Computed values

r²SCAN+U predicts that spinel CoCr2O4 (Fd-3m) has a gain of a spin spiral over the lowest collinear order of 0.0 meV per magnetic atom, a twist of the spin spiral of 0 ° per nm, an angle from collinear of the spiral's nearest spins that turn of 0.00 ° and a share of a twist's cost that competing couplings take away of 40 %.

r²SCAN+U+rVV10 predicts that beta-chromium phosphate has a gain of a spin spiral over the lowest collinear order of 0.3 meV per magnetic atom.